Relaxed structures from a DFT study of the reaction Si3H8* → SiH3SiH2* + SiH3* on Si-terminated MnP-type RhSi(011) (axes b < a < c) precovered with 4.4 PF3 per nm²

They can include metastable forms and reference structures, such as a clean host or a free molecule. Learned potentials proposed many of the starting structures, and made any amorphous part.

A slab (F21P7Rh48Si48), relaxed in rev-vdW-DF2 with the first 48 atoms held:
124
Lattice="13.2151 0 0 -5.5688 11.9845 0 0 0 27.5" pbc="T T F"
Si 12.645 1.027 6
Si 5.431 1.414 6
Si 7.949 4.023 6
Si 0.735 4.41 6
Si 3.253 7.019 6
Si 9.255 7.406 6
Si -1.443 10.016 6
Si 4.559 10.403 6
Rh 10.353 0.718 6.726
Rh 1.421 2.201 6.726
Rh 5.657 3.714 6.726
Rh 9.94 5.197 6.726
Rh 0.961 6.71 6.726
Rh 5.244 8.194 6.726
Rh -3.735 9.707 6.726
Rh 0.548 11.19 6.726
Rh 3.475 0.243 6.992
Rh 7.711 1.756 6.992
Rh -1.221 3.239 6.992
Rh 3.015 4.752 6.992
Rh 7.298 6.235 6.992
Rh -1.681 7.748 6.992
Rh 2.602 9.231 6.992
Rh 6.838 10.744 6.992
Si 3.701 2.543 7.718
Si 9.702 2.93 7.718
Si -0.995 5.539 7.718
Si 5.006 5.926 7.718
Si 7.524 8.535 7.718
Si 0.31 8.922 7.718
Si 2.828 11.531 7.718
Si -4.386 11.918 7.718
Si 0.161 2.173 8.795
Si 6.162 2.559 8.795
Si 8.68 5.169 8.795
Si 1.466 5.556 8.795
Si 3.984 8.165 8.795
Si -3.23 8.552 8.795
Si -0.712 11.161 8.795
Si 5.289 11.548 8.795
Rh 6.848 0.35 9.521
Rh 11.084 1.863 9.521
Rh 2.152 3.346 9.521
Rh 6.388 4.859 9.521
Rh -2.544 6.343 9.521
Rh 1.692 7.856 9.521
Rh 5.975 9.339 9.521
Rh -3.004 10.852 9.521
Rh 4.218 1.404 9.731
Rh 8.445 2.919 9.738
Rh -0.484 4.401 9.733
Rh 3.755 5.901 9.726
Rh 8.038 7.394 9.735
Rh -0.938 8.908 9.735
Rh 3.339 10.391 9.723
Rh 7.585 11.903 9.724
Si 9.118 0.708 10.464
Si 1.897 1.1 10.51
Si 4.467 3.676 10.53
Si 10.408 4.099 10.524
Si -0.24 6.674 10.505
Si 5.712 7.083 10.519
Si 8.3 9.666 10.5
Si 1.019 10.098 10.516
Si 5.608 0.466 11.645
Si 11.737 0.778 11.598
Si 0.894 3.453 11.609
Si 7.003 3.785 11.649
Si 9.418 6.442 11.63
Si 2.354 6.769 11.615
Si 4.731 9.434 11.605
Si -2.366 9.758 11.625
Rh 3.304 0.188 12.221
Rh -1.391 3.172 12.225
Rh 3.034 4.581 12.236
Rh 7.127 6.175 12.237
Rh -1.663 7.55 12.231
Rh 2.434 9.163 12.222
Rh 6.88 10.555 12.182
Rh 7.702 1.591 12.276
Rh 4.148 11.603 12.467
Rh 0.651 1.145 12.838
Rh 5.017 2.615 12.846
Rh 9.194 4.146 12.824
Rh 0.346 5.575 12.812
Rh 8.867 8.586 12.833
Rh -0.194 10.145 12.791
Rh 4.509 7.198 12.853
Si 0.568 7.921 12.947
Si 9.964 1.902 12.981
Si 2.681 2.351 12.981
Si -1.987 5.338 13.014
Si 6.547 8.364 12.954
Si -4.128 10.934 12.986
Si 1.876 11.333 13.018
Si 5.233 4.975 13.053
P -0.139 1.028 14.923
P 0.747 5.045 14.93
P 5.087 2.192 15.033
P 8.741 4.069 15.004
P 4.099 7.752 14.983
P 8.943 8.179 15.02
P -0.629 10.058 14.979
F 6.516 11.851 15.33
F 1.403 3.683 15.428
F 5.072 8.897 15.51
F -0.959 2.208 15.591
F 7.331 4.407 15.639
F 2.772 8.394 15.562
F -2.028 10.394 15.636
F 4.075 1.164 15.691
F 7.912 7.175 15.687
F 6.386 1.719 15.791
F 9.004 2.718 15.794
F 1.692 5.996 15.762
F -2.98 7.691 15.781
F -0.362 8.697 15.756
F 9.626 4.984 15.942
F -0.471 5.059 15.94
F 8.6 9.419 15.94
F 0.273 10.961 15.914
F 4.723 3.419 15.963
F 0.918 0.826 16.077
F 4.38 6.716 16.142
